Relaxed structures from a DFT study of these cases:
- interstitial C in Rh2Si (Pnma)
- off-center C on Si's site in Rh2Si (Pnma)
- interstitial C next to a vacancy of Rh in Rh2Si (Pnma)

They can include metastable forms and reference structures, such as a clean host or a free molecule. Learned potentials proposed many of the starting structures, and made any amorphous part.

A periodic cell (CRh128Si64), relaxed in r2SCAN:
193
Lattice="0 0 -14.7212 -10.9203 -7.8517 -7.3606 -10.9203 7.8517 7.3606" pbc="T T T"
Rh -11.045 -6.885 -20.497
Si -12.443 -4.897 -19.152
Si -7.003 -4.929 -19.182
Rh -10.058 -4.897 -18.894
Rh -11.805 -6.868 -17.839
Rh -13.515 -4.892 -16.947
Rh -8.068 -4.937 -16.938
Rh -10.795 -4.91 -16.136
Si -12.144 -6.87 -15.461
Si -12.152 -2.953 -15.496
Si -17.594 -2.933 -15.501
Si -6.691 -2.937 -15.498
Rh -9.066 -2.951 -15.233
Rh -14.52 -2.943 -15.232
Rh -12.803 -4.915 -14.176
Rh -7.319 -4.909 -14.21
Rh -18.262 -0.967 -14.201
Rh -12.785 -0.982 -14.203
Rh -7.341 -0.983 -14.202
Rh -1.8 -1.017 -14.202
Si -4.199 -0.981 -13.961
Si -9.693 -4.91 -13.929
Si -15.154 -0.979 -13.932
Si -9.713 -0.984 -13.947
Rh -5.542 0.969 -13.362
Rh -11.064 -2.95 -13.282
Rh -16.531 -2.92 -13.283
Rh -5.579 -2.933 -13.312
Rh -16.531 0.965 -13.285
Rh -11.071 0.991 -13.285
Rh -11.091 -6.89 -13.236
Rh -13.796 -2.946 -12.473
Rh -8.32 -2.947 -12.489
Rh -19.257 0.974 -12.459
Rh -13.801 0.984 -12.476
Rh -8.315 0.985 -12.493
Rh -2.858 0.977 -12.491
Si -12.416 -4.941 -11.811
Si -6.949 -4.904 -11.831
Si -17.893 -0.991 -11.807
Si -12.429 -0.97 -11.832
Si -6.954 -0.979 -11.832
Si -1.509 -0.983 -11.786
Si -6.948 2.942 -11.832
Si -12.423 2.953 -11.827
Rh -10.047 -4.913 -11.563
Rh -15.519 -0.982 -11.552
Rh -10.042 -0.972 -11.574
Rh -4.582 -0.977 -11.578
Rh -15.554 2.913 -11.563
Rh -10.041 2.937 -11.571
Rh -4.577 2.946 -11.574
Rh -11.773 -2.922 -10.56
Rh -6.306 0.986 -10.552
Rh -17.252 -2.945 -10.5
Rh -6.312 -2.942 -10.541
Rh -17.256 0.968 -10.508
Rh -11.775 0.978 -10.538
Rh -11.78 -6.907 -10.428
Si -14.881 -2.935 -10.258
Si -9.384 -2.922 -10.288
Si -14.881 0.974 -10.253
Si -9.396 0.982 -10.276
Si -3.935 0.985 -10.27
Si -20.349 0.975 -10.238
Rh -13.508 -4.861 -9.64
Rh -8.033 -4.905 -9.608
Rh -18.969 -0.983 -9.573
Rh -13.506 -0.981 -9.604
Rh -8.031 -0.968 -9.614
Rh -2.604 -0.993 -9.597
Rh -13.505 2.93 -9.626
Rh -8.035 2.938 -9.608
Rh -10.732 -4.764 -8.847
Rh -16.236 -0.983 -8.795
Rh -10.768 -0.976 -8.812
Rh -5.32 -0.977 -8.828
Rh -10.757 2.912 -8.816
Rh -16.239 2.968 -8.804
Rh -5.318 2.951 -8.812
Si -6.65 -2.952 -8.152
Si -12.17 -2.905 -8.169
Si -12.148 0.976 -8.158
Si -6.669 0.991 -8.164
Si -17.585 -2.955 -8.132
Si -17.612 0.976 -8.134
Si -12.097 4.825 -8.149
Si -11.716 -6.594 -7.924
Rh -14.532 -2.954 -7.873
Rh -9.009 -2.914 -7.892
Rh -19.993 0.976 -7.852
Rh -14.523 0.99 -7.879
Rh -9.039 0.977 -7.888
Rh -3.609 0.985 -7.881
Rh -14.459 4.931 -7.926
Rh -9.043 4.884 -7.869
Rh -7.327 -4.93 -6.857
Rh -12.791 -0.974 -6.852
Rh -1.91 -0.987 -6.882
Rh -7.318 2.957 -6.851
Rh -12.78 -4.866 -6.821
Rh -18.233 -0.985 -6.834
Rh -7.29 -0.977 -6.848
Rh -12.776 2.929 -6.845
Si -9.683 -4.866 -6.555
Si -15.161 -0.979 -6.578
Si -9.683 -0.977 -6.591
Si -4.282 -0.983 -6.603
Si -9.698 2.934 -6.578
Si -15.142 2.978 -6.603
Si -4.249 2.954 -6.581
Si -9.687 6.852 -6.535
Rh -16.51 -2.954 -5.919
Rh -5.625 -2.998 -5.931
Rh -11.055 -2.923 -5.934
Rh -16.513 0.991 -5.924
Rh -11.06 0.971 -5.928
Rh -5.611 1.026 -5.936
Rh -11.05 4.896 -5.904
Rh -8.354 -2.966 -5.156
Rh -8.351 1.004 -5.156
Rh -13.784 -2.919 -5.108
Rh -2.903 0.946 -5.07
Rh -19.243 0.991 -5.131
Rh -13.788 0.975 -5.119
Rh -13.772 4.923 -5.137
Rh -8.332 4.908 -5.112
Si -17.894 -0.984 -4.455
Si -12.414 -0.975 -4.466
Si -12.433 2.94 -4.461
Si -6.998 2.961 -4.459
Si -7.162 -0.985 -4.436
Rh -4.824 -0.982 -4.302
Rh -15.523 -0.976 -4.199
Rh -10.027 -0.98 -4.195
Rh -15.499 2.947 -4.213
Rh -10.055 2.946 -4.19
Rh -4.629 2.963 -4.207
Rh -10.046 6.851 -4.151
Rh -6.422 -2.961 -3.17
Rh -17.24 -2.944 -3.166
Rh -11.779 -2.933 -3.157
Rh -17.243 0.983 -3.173
Rh -11.781 0.979 -3.161
Rh -6.407 0.985 -3.179
Rh -11.793 4.895 -3.154
Si -14.871 -2.941 -2.9
Si -9.406 -2.948 -2.893
Si -20.29 0.987 -2.907
Si -14.871 0.983 -2.902
Si -9.411 0.99 -2.9
Si -4.072 1.021 -2.933
Si -14.86 4.905 -2.917
Si -9.417 4.896 -2.876
Rh -2.747 -1.059 -2.669
Rh -18.947 -0.975 -2.219
Rh -13.512 -0.98 -2.241
Rh -8.08 -0.978 -2.197
Rh -13.511 2.938 -2.236
Rh -8.058 2.952 -2.22
Rh -16.239 2.932 -1.457
Rh -16.236 -0.979 -1.44
Rh -10.792 -0.981 -1.433
Rh -5.334 -0.977 -1.449
C -1.686 -0.157 -1.39
Rh -5.284 2.871 -1.426
Rh -10.788 2.951 -1.423
Rh -10.785 6.86 -1.42
Si -17.618 0.975 -0.796
Si -12.149 0.99 -0.778
Si -6.712 0.967 -0.793
Si -12.166 4.901 -0.78
Rh -3.383 0.922 -0.622
Rh -20.048 1.005 -0.485
Rh -14.517 0.98 -0.516
Rh -9.074 0.985 -0.51
Rh -14.546 4.903 -0.519
Rh -9.047 4.907 -0.501
Rh -7.313 2.943 0.507
Rh -12.807 2.955 0.531
Si -15.173 2.933 0.779
Si -9.686 2.945 0.786
Si -4.212 2.899 0.757
Si -9.687 6.866 0.792
Rh -11.076 4.921 1.436
Rh -8.316 4.886 2.232
Rh -13.833 4.935 2.295
Si -12.287 6.851 2.747
Rh -9.977 6.86 3.172
Rh -11.743 4.893 4.191
Si -15.012 4.824 4.458
Si -9.382 4.898 4.471
Rh -10.713 6.811 5.949

A periodic cell (CRh128Si64), relaxed in r2SCAN:
193
Lattice="0 0 -14.7212 -10.9203 -7.8517 -7.3606 -10.9203 7.8517 7.3606" pbc="T T T"
Rh -11.059 -6.866 -20.642
Si -12.424 -4.906 -19.182
Si -6.974 -4.901 -19.183
Rh -10.049 -4.905 -18.919
Rh -11.766 -6.87 -17.899
Rh -13.506 -4.918 -16.962
Rh -8.04 -4.891 -16.97
Rh -10.769 -4.903 -16.147
Si -12.2 -6.843 -15.574
Si -17.601 -2.944 -15.5
Si -12.15 -2.942 -15.506
Si -6.669 -2.944 -15.495
Rh -14.527 -2.942 -15.247
Rh -9.04 -2.935 -15.241
Rh -12.815 -4.896 -14.213
Rh -7.292 -4.907 -14.2
Rh -18.241 -0.981 -14.202
Rh -12.796 -0.981 -14.211
Rh -7.321 -0.981 -14.192
Rh -1.872 -0.981 -14.167
Si -15.169 -0.981 -13.953
Si -9.644 -4.88 -13.943
Si -9.698 -0.981 -13.939
Si -4.245 -0.981 -13.93
Rh -11.095 -6.824 -13.36
Rh -16.524 -2.944 -13.281
Rh -11.063 -2.944 -13.295
Rh -5.602 -2.943 -13.263
Rh -16.524 0.981 -13.281
Rh -11.063 0.981 -13.295
Rh -5.602 0.98 -13.263
Rh -8.338 -2.956 -12.483
Rh -13.792 -2.943 -12.486
Rh -19.248 0.983 -12.483
Rh -13.792 0.98 -12.486
Rh -8.338 0.993 -12.483
Rh -2.872 0.986 -12.467
Si -12.436 -4.909 -11.826
Si -6.967 -4.912 -11.819
Si -17.889 -0.981 -11.821
Si -12.426 -0.981 -11.83
Si -6.976 -0.981 -11.816
Si -1.501 -0.981 -11.808
Si -12.436 2.946 -11.826
Si -6.967 2.949 -11.819
Rh -10.07 -4.925 -11.576
Rh -15.512 -0.981 -11.569
Rh -10.055 -0.981 -11.563
Rh -4.598 -0.981 -11.554
Rh -15.522 2.939 -11.559
Rh -10.07 2.962 -11.576
Rh -4.592 2.946 -11.547
Rh -11.824 -6.876 -10.508
Rh -17.243 -2.948 -10.532
Rh -11.789 -2.948 -10.529
Rh -6.338 -2.946 -10.525
Rh -17.243 0.985 -10.532
Rh -11.789 0.985 -10.529
Rh -6.338 0.983 -10.525
Si -9.422 -2.954 -10.268
Si -14.864 -2.942 -10.267
Si -20.315 0.984 -10.26
Si -14.864 0.979 -10.267
Si -9.422 0.991 -10.268
Si -3.966 0.98 -10.256
Rh -13.513 -4.903 -9.597
Rh -8.064 -4.908 -9.611
Rh -18.951 -0.981 -9.604
Rh -13.501 -0.981 -9.604
Rh -8.059 -0.981 -9.603
Rh -2.586 -0.981 -9.595
Rh -13.513 2.94 -9.597
Rh -8.064 2.945 -9.611
Rh -10.783 -4.908 -8.795
Rh -16.215 -0.981 -8.839
Rh -10.782 -0.981 -8.804
Rh -5.331 -0.981 -8.821
Rh -16.232 2.946 -8.809
Rh -10.783 2.945 -8.795
Rh -5.329 2.943 -8.807
Si -12.151 -6.867 -8.128
Si -17.556 -2.954 -8.148
Si -12.145 -2.942 -8.144
Si -6.688 -2.945 -8.142
Si -17.556 0.991 -8.148
Si -12.145 0.979 -8.144
Si -6.688 0.982 -8.142
Si -12.151 4.904 -8.128
Rh -14.521 -2.943 -7.878
Rh -9.059 -2.942 -7.881
Rh -19.928 0.996 -7.891
Rh -14.521 0.98 -7.878
Rh -9.059 0.98 -7.881
Rh -3.633 0.972 -7.874
Rh -14.528 4.898 -7.853
Rh -9.05 4.904 -7.869
Rh -1.902 -0.981 -6.858
Rh -12.787 -4.902 -6.839
Rh -7.326 -4.904 -6.844
Rh -18.118 -0.981 -6.847
Rh -12.789 -0.981 -6.843
Rh -7.324 -0.981 -6.848
Rh -12.787 2.939 -6.839
Rh -7.326 2.941 -6.844
Si -20.402 -0.981 -6.678
Si -9.7 -4.903 -6.579
Si -15.168 -0.981 -6.587
Si -9.701 -0.981 -6.581
Si -4.335 -0.981 -6.58
Si -15.16 2.941 -6.57
Si -9.7 2.94 -6.579
Si -4.265 2.951 -6.589
Si -9.688 6.87 -6.565
Rh -16.503 -2.961 -5.898
Rh -11.063 -2.942 -5.92
Rh -5.62 -2.945 -5.905
Rh -16.503 0.998 -5.898
Rh -11.063 0.979 -5.92
Rh -5.62 0.983 -5.905
Rh -11.059 4.903 -5.921
Rh -13.787 -2.944 -5.115
Rh -8.335 -2.939 -5.121
Rh -19.261 0.957 -5.11
Rh -13.787 0.981 -5.115
Rh -8.335 0.976 -5.121
Rh -2.898 1.01 -5.126
Rh -13.792 4.903 -5.106
Rh -8.328 4.906 -5.122
Si -12.426 -0.981 -4.461
Si -6.957 -0.981 -4.464
Si -12.424 2.943 -4.461
Si -6.974 2.938 -4.461
Si -17.886 -0.981 -4.44
Si -1.777 -0.981 -4.313
Rh -15.513 -0.981 -4.198
Rh -10.057 -0.981 -4.197
Rh -4.556 -0.981 -4.169
Rh -15.513 2.943 -4.186
Rh -10.049 2.943 -4.198
Rh -4.602 2.95 -4.199
Rh -10.043 6.87 -4.199
Rh -17.249 -2.946 -3.159
Rh -11.784 -2.948 -3.16
Rh -6.319 -2.935 -3.161
Rh -17.249 0.983 -3.159
Rh -11.784 0.985 -3.16
Rh -6.319 0.972 -3.161
Rh -11.766 4.907 -3.177
Si -14.874 -2.941 -2.9
Si -9.413 -2.941 -2.898
Si -20.351 0.989 -2.877
Si -14.874 0.978 -2.9
Si -9.413 0.978 -2.898
Si -3.954 0.995 -2.879
Si -14.886 4.909 -2.895
Si -9.395 4.905 -2.9
Rh -18.979 -0.981 -2.236
Rh -13.505 -0.981 -2.244
Rh -8.046 -0.981 -2.244
Rh -8.04 2.928 -2.249
Rh -13.506 2.956 -2.241
Rh -2.609 -0.981 -2.131
Rh -10.76 6.87 -1.45
Rh -16.243 -0.981 -1.447
Rh -10.776 -0.981 -1.438
Rh -5.324 -0.981 -1.426
Rh -16.249 2.946 -1.446
Rh -10.769 2.94 -1.426
Rh -5.311 2.943 -1.448
Si -12.2 4.88 -0.853
Si -17.601 0.982 -0.778
Si -12.15 0.979 -0.785
Si -6.669 0.981 -0.773
Rh -19.97 0.985 -0.508
Rh -14.527 0.979 -0.526
Rh -9.04 0.972 -0.52
Rh -3.608 0.991 -0.492
Rh -14.553 4.917 -0.514
Rh -9.008 4.893 -0.531
Rh -12.815 2.933 0.508
Rh -7.292 2.944 0.521
Si -15.186 2.938 0.772
Si -9.644 2.917 0.778
Si -4.239 2.948 0.791
Rh -11.095 4.861 1.362
C -11.198 6.87 1.629
Rh -13.818 4.878 2.235
Rh -8.34 4.931 2.251
Rh -10.112 6.87 3.256
Rh -11.824 4.914 4.213
Si -14.874 4.893 4.482
Si -9.431 4.9 4.484
Rh -10.787 6.87 5.966

A periodic cell (CRh128Si64), relaxed in r2SCAN:
193
Lattice="0 0 -14.7212 -10.9203 -7.8517 -7.3606 -10.9203 7.8517 7.3606" pbc="T T T"
Rh -11.052 -6.878 -20.616
Si -12.424 -4.902 -19.174
Si -6.967 -4.908 -19.174
Rh -10.047 -4.902 -18.913
Rh -11.786 -6.866 -17.888
Rh -13.515 -4.902 -16.969
Rh -8.049 -4.91 -16.955
Rh -10.783 -4.907 -16.155
Si -12.171 -6.849 -15.531
Si -17.583 -2.945 -15.494
Si -12.153 -2.946 -15.505
Si -6.692 -2.944 -15.497
Rh -14.525 -2.94 -15.24
Rh -9.062 -2.947 -15.237
Rh -12.808 -4.911 -14.209
Rh -7.322 -4.912 -14.207
Rh -18.185 -0.981 -14.197
Rh -12.79 -0.981 -14.206
Rh -7.345 -0.981 -14.195
Rh -1.868 -0.981 -14.202
Si -4.236 -0.981 -13.954
Si -9.698 -4.909 -13.937
Si -15.167 -0.981 -13.941
Si -9.715 -0.981 -13.944
Rh -11.093 -6.9 -13.314
Rh -11.07 -2.95 -13.287
Rh -16.511 -2.948 -13.263
Rh -5.602 -2.944 -13.293
Rh -16.511 0.985 -13.263
Rh -11.07 0.987 -13.287
Rh -5.602 0.981 -13.293
Rh -8.338 -2.953 -12.488
Rh -13.789 -2.941 -12.479
Rh -19.246 0.975 -12.463
Rh -13.789 0.978 -12.479
Rh -8.338 0.99 -12.488
Rh -2.874 0.984 -12.479
Si -12.427 -4.9 -11.837
Si -6.975 -4.905 -11.827
Si -17.875 -0.981 -11.803
Si -12.425 -0.981 -11.823
Si -6.993 -0.981 -11.82
Si -1.496 -0.981 -11.844
Si -12.427 2.937 -11.837
Si -6.975 2.942 -11.827
Rh -10.054 -4.914 -11.563
Rh -15.504 -0.981 -11.551
Rh -10.05 -0.981 -11.564
Rh -4.621 -0.981 -11.587
Rh -15.516 2.938 -11.552
Rh -4.602 2.95 -11.565
Rh -10.054 2.951 -11.563
Rh -17.237 -2.944 -10.514
Rh -11.78 -2.943 -10.525
Rh -6.334 -2.943 -10.534
Rh -17.237 0.981 -10.514
Rh -11.78 0.98 -10.525
Rh -6.334 0.98 -10.534
Rh -11.722 -6.834 -10.445
Si -14.86 -2.944 -10.255
Si -9.412 -2.944 -10.26
Si -14.86 0.981 -10.255
Si -9.412 0.981 -10.26
Si -3.963 0.984 -10.277
Si -20.335 0.988 -10.248
Rh -2.615 -0.981 -9.662
Rh -13.497 -4.902 -9.602
Rh -8.043 -4.883 -9.584
Rh -18.955 -0.981 -9.587
Rh -13.5 -0.981 -9.595
Rh -8.053 -0.981 -9.598
Rh -13.497 2.939 -9.602
Rh -8.043 2.92 -9.584
Rh -10.763 -4.878 -8.771
Rh -16.231 -0.981 -8.799
Rh -10.77 -0.981 -8.797
Rh -5.332 -0.981 -8.834
Rh -10.763 2.916 -8.771
Rh -16.235 2.953 -8.803
Rh -5.326 2.959 -8.819
Si -17.594 -2.944 -8.14
Si -12.143 -2.936 -8.143
Si -6.661 -2.947 -8.138
Si -17.594 0.981 -8.14
Si -12.143 0.974 -8.143
Si -6.661 0.984 -8.138
Si -12.127 -6.81 -8.049
Si -12.127 4.847 -8.049
Rh -14.518 -2.945 -7.873
Rh -9.036 -2.935 -7.868
Rh -19.97 0.985 -7.879
Rh -14.518 0.982 -7.873
Rh -9.036 0.973 -7.868
Rh -3.638 0.993 -7.9
Rh -14.501 4.908 -7.888
Rh -9.039 4.919 -7.853
Rh -1.934 -0.981 -7.004
Rh -12.793 -4.884 -6.818
Rh -7.31 -4.91 -6.836
Rh -18.237 -0.981 -6.85
Rh -12.783 -0.981 -6.842
Rh -7.3 -0.981 -6.843
Rh -12.793 2.921 -6.818
Rh -7.31 2.947 -6.836
Si -9.68 -4.906 -6.567
Si -15.155 -0.981 -6.576
Si -9.685 -0.981 -6.575
Si -4.3 -0.981 -6.606
Si -9.68 2.943 -6.567
Si -4.257 2.949 -6.588
Si -15.165 2.952 -6.587
Si -9.584 6.87 -6.447
Rh -5.602 -2.957 -5.908
Rh -16.522 -2.944 -5.92
Rh -11.056 -2.939 -5.919
Rh -16.522 0.981 -5.92
Rh -11.056 0.976 -5.919
Rh -5.602 0.994 -5.908
Rh -11.052 4.915 -5.895
Rh -13.794 -2.93 -5.105
Rh -8.332 -2.945 -5.128
Rh -19.265 0.972 -5.145
Rh -13.794 0.967 -5.105
Rh -8.332 0.982 -5.128
Rh -2.871 0.987 -5.101
Rh -13.795 4.904 -5.118
Rh -8.326 4.914 -5.102
Si -1.577 -0.981 -4.785
Si -17.892 -0.981 -4.469
Si -12.416 -0.981 -4.462
Si -6.995 -0.981 -4.453
Si -12.424 2.939 -4.453
Si -6.967 2.945 -4.453
Rh -15.529 -0.981 -4.195
Rh -10.043 -0.981 -4.193
Rh -4.628 -0.981 -4.215
Rh -15.523 2.939 -4.204
Rh -10.047 2.939 -4.192
Rh -4.595 2.951 -4.191
Rh -10.052 6.87 -4.148
Rh -17.273 -2.949 -3.173
Rh -11.778 -2.941 -3.161
Rh -6.351 -2.945 -3.161
Rh -17.273 0.986 -3.173
Rh -11.778 0.978 -3.161
Rh -6.351 0.982 -3.161
Rh -11.786 4.903 -3.167
Si -14.889 -2.942 -2.898
Si -9.406 -2.945 -2.898
Si -20.211 1.024 -2.898
Si -14.889 0.979 -2.898
Si -9.406 0.982 -2.898
Si -3.997 0.999 -2.893
Si -14.883 4.904 -2.916
Si -9.415 4.901 -2.887
Rh -2.643 -0.981 -2.314
Rh -18.956 -0.981 -2.227
Rh -13.508 -0.981 -2.246
Rh -8.056 -0.981 -2.226
Rh -13.515 2.939 -2.248
Rh -8.049 2.947 -2.234
Rh -16.231 -0.981 -1.46
Rh -16.246 2.93 -1.459
Rh -10.784 -0.981 -1.438
Rh -5.342 -0.981 -1.427
Rh -10.783 2.944 -1.433
Rh -5.315 2.936 -1.442
Rh -10.771 6.87 -1.45
Si -17.583 0.982 -0.773
Si -12.153 0.983 -0.783
Si -6.692 0.981 -0.776
Si -12.171 4.886 -0.81
Rh -19.96 0.97 -0.493
Rh -14.525 0.977 -0.519
Rh -9.062 0.984 -0.516
Rh -3.581 0.981 -0.528
Rh -14.559 4.896 -0.54
Rh -9.049 4.904 -0.519
Rh -12.808 2.949 0.513
Rh -7.322 2.949 0.515
Si -15.178 2.94 0.773
Si -9.698 2.946 0.784
Si -4.244 2.937 0.774
Si -9.692 6.87 0.755
Rh -11.093 4.937 1.407
Rh -8.344 4.917 2.216
Rh -13.791 4.901 2.26
Rh -10.035 6.87 3.173
Rh -11.722 4.871 4.276
C -11.721 6.87 4.346
Si -14.917 4.89 4.468
Si -9.29 4.865 4.463
Rh -10.742 6.87 6.005

A periodic cell (CRh128Si63), relaxed in r2SCAN:
192
Lattice="0 0 -14.7212 -10.9203 -7.8517 -7.3606 -10.9203 7.8517 7.3606" pbc="T T T"
Rh -11.057 -6.873 -20.636
Si -12.43 -4.91 -19.181
Si -6.982 -4.917 -19.184
Rh -10.053 -4.909 -18.919
Rh -11.784 -6.871 -17.883
Rh -13.509 -4.912 -16.958
Rh -8.052 -4.907 -16.949
Rh -10.786 -4.916 -16.159
Si -12.15 -6.874 -15.501
Si -17.615 -2.948 -15.505
Si -12.139 -2.948 -15.498
Si -6.721 -2.938 -15.516
Rh -14.511 -2.946 -15.239
Rh -9.08 -2.943 -15.235
Rh -12.787 -4.915 -14.196
Rh -7.335 -4.908 -14.209
Rh -18.268 -0.984 -14.204
Rh -12.785 -0.981 -14.205
Rh -7.34 -0.977 -14.202
Rh -1.794 -0.993 -14.225
Si -4.181 -0.996 -13.951
Si -9.704 -4.911 -13.944
Si -15.157 -0.983 -13.94
Si -9.71 -0.976 -13.941
Rh -5.538 -2.944 -13.377
Rh -11.063 -6.881 -13.279
Rh -16.53 -2.94 -13.294
Rh -11.067 -2.944 -13.276
Rh -16.527 0.971 -13.29
Rh -11.064 0.985 -13.277
Rh -5.585 0.969 -13.293
Rh -13.798 -2.949 -12.475
Rh -8.317 -2.94 -12.493
Rh -19.251 0.986 -12.486
Rh -13.801 0.98 -12.485
Rh -8.328 0.99 -12.468
Rh -2.854 0.958 -12.494
Si -12.417 -4.909 -11.825
Si -6.959 -4.907 -11.834
Si -17.9 -0.975 -11.816
Si -12.429 -0.995 -11.831
Si -6.956 -0.978 -11.831
Si -1.497 -0.986 -11.825
Si -6.951 2.943 -11.82
Si -12.433 2.954 -11.811
Rh -10.034 -4.899 -11.568
Rh -15.526 -0.983 -11.559
Rh -10.045 -0.98 -11.561
Rh -4.579 -0.997 -11.577
Rh -15.531 2.935 -11.557
Rh -4.578 2.939 -11.563
Rh -10.07 2.956 -11.553
Rh -11.739 -6.841 -10.533
Rh -17.261 -2.938 -10.517
Rh -11.772 -2.943 -10.529
Rh -6.319 -2.946 -10.549
Rh -17.251 0.983 -10.509
Rh -11.797 0.959 -10.547
Rh -6.305 0.976 -10.528
Si -14.885 -2.94 -10.254
Si -9.391 -2.94 -10.273
Si -20.328 0.987 -10.253
Si -14.879 0.97 -10.261
Si -3.936 0.971 -10.269
Si -9.431 0.994 -10.247
Rh -13.505 -4.898 -9.615
Rh -8.038 -4.908 -9.601
Rh -18.969 -0.981 -9.582
Rh -13.512 -0.991 -9.603
Rh -8.038 -0.978 -9.609
Rh -2.588 -0.984 -9.605
Rh -13.509 2.878 -9.609
Rh -8.035 2.941 -9.605
Rh -10.767 -4.89 -8.809
Rh -16.237 -0.979 -8.796
Rh -10.772 -0.979 -8.807
Rh -5.313 -0.988 -8.813
Rh -10.76 2.871 -8.841
Rh -5.321 2.948 -8.795
Rh -16.205 3.004 -8.763
C -12.487 5.657 -8.587
Si -12.121 -6.83 -8.153
Si -6.671 -2.947 -8.159
Si -17.611 -2.942 -8.134
Si -12.144 -2.943 -8.149
Si -17.592 0.993 -8.136
Si -12.14 0.977 -8.15
Si -6.669 0.985 -8.144
Rh -14.25 4.933 -7.976
Rh -14.517 -2.95 -7.875
Rh -9.045 -2.941 -7.887
Rh -19.975 0.976 -7.872
Rh -14.507 0.99 -7.872
Rh -9.039 0.967 -7.876
Rh -3.605 0.977 -7.874
Rh -9.072 4.892 -7.874
Rh -7.321 -4.911 -6.852
Rh -7.308 -0.983 -6.85
Rh -1.882 -0.981 -6.856
Rh -12.701 2.966 -6.855
Rh -12.779 -4.904 -6.843
Rh -18.239 -0.98 -6.836
Rh -12.783 -0.985 -6.849
Rh -7.354 2.945 -6.841
Si -9.696 -4.904 -6.584
Si -15.159 -0.982 -6.583
Si -9.687 -0.991 -6.583
Si -4.254 -0.981 -6.574
Si -4.238 2.945 -6.574
Si -15.066 2.982 -6.595
Si -9.772 2.954 -6.623
Si -9.729 6.848 -6.579
Rh -5.6 -2.954 -5.922
Rh -16.517 -2.948 -5.917
Rh -11.058 -2.943 -5.925
Rh -16.51 0.995 -5.932
Rh -11.047 0.962 -5.923
Rh -5.61 0.997 -5.919
Rh -11.05 4.909 -5.868
Rh -13.766 4.892 -5.152
Rh -8.337 -2.951 -5.139
Rh -13.785 -2.941 -5.122
Rh -19.24 0.982 -5.125
Rh -13.775 1.005 -5.147
Rh -8.337 0.973 -5.134
Rh -2.885 0.973 -5.086
Rh -8.333 4.914 -5.122
Si -17.875 -0.982 -4.459
Si -12.429 -0.981 -4.463
Si -7.019 -0.98 -4.456
Si -1.444 -0.983 -4.525
Si -12.417 2.944 -4.461
Si -6.998 2.95 -4.459
Rh -15.496 -0.969 -4.203
Rh -10.049 -0.986 -4.195
Rh -4.66 -0.977 -4.206
Rh -10.04 2.942 -4.202
Rh -15.507 2.953 -4.22
Rh -4.624 2.961 -4.198
Rh -10.039 6.878 -4.181
Rh -17.231 -2.942 -3.163
Rh -11.785 -2.946 -3.161
Rh -6.364 -2.948 -3.172
Rh -17.236 0.984 -3.167
Rh -11.786 0.98 -3.169
Rh -6.374 0.987 -3.155
Rh -11.776 4.908 -3.167
Si -14.862 -2.944 -2.902
Si -9.41 -2.949 -2.904
Si -20.302 0.984 -2.902
Si -14.859 0.993 -2.913
Si -9.411 0.982 -2.896
Si -4.032 1.035 -2.894
Si -14.866 4.904 -2.904
Si -9.404 4.909 -2.889
Rh -2.576 -0.927 -2.397
Rh -18.961 -0.986 -2.233
Rh -13.51 -0.98 -2.239
Rh -8.062 -0.987 -2.223
Rh -13.507 2.947 -2.244
Rh -8.06 2.956 -2.222
Rh -16.241 -0.982 -1.435
Rh -10.787 -0.973 -1.442
Rh -5.308 -1.006 -1.422
Rh -16.235 2.945 -1.448
Rh -10.785 2.949 -1.437
Rh -5.323 2.939 -1.436
Rh -10.779 6.867 -1.435
Si -17.61 0.976 -0.786
Si -12.143 0.989 -0.778
Si -6.68 0.974 -0.77
Si -12.138 4.908 -0.768
Rh -19.991 0.976 -0.517
Rh -14.514 0.984 -0.522
Rh -9.061 0.988 -0.513
Rh -3.577 0.975 -0.536
Rh -14.518 4.906 -0.514
Rh -9.069 4.908 -0.493
Rh -12.789 2.949 0.528
Rh -7.324 2.944 0.524
Si -15.163 2.941 0.783
Si -9.702 2.946 0.788
Si -4.23 2.928 0.775
Si -9.696 6.868 0.795
Rh -11.085 4.915 1.481
Rh -13.791 4.914 2.283
Rh -8.331 4.903 2.256
Rh -10.029 6.866 3.18
Rh -11.827 4.898 4.349
Si -14.936 4.885 4.451
Si -9.433 4.897 4.484
Rh -10.786 6.835 5.934
